[r2SCAN+rVV10] BiAuBr6 [P-1]: magnetic moment = 0.00 μB per atom
[r2SCAN] tetragonal InCuPd5Fe [P4/mmm]: magnetic moment = 0.53 μB per atom
[r2SCAN+U] NaVO2 [R-3m] (remark: the magnetic order is undecided): magnetic moment = 0.00 μB per atom
[r2SCAN] monoclinic CrAgGeS4 [P2/m]: magnetic moment = 0.00 μB per atom
[r2SCAN] tetragonal AlTi2ZrH [P4/mmm]: magnetic moment = 0.00 μB per atom
[r2SCAN+rVV10] tetragonal CdKP [P4/nmm]: magnetic moment = 0.00 μB per atom
[r2SCAN] tetragonal Co2GdB2C [I4/mmm]: magnetic moment = 0.00 μB per atom
[rev-vdW-DF2] TlPbF3 [R3c]: magnetic moment = 0.00 μB per atom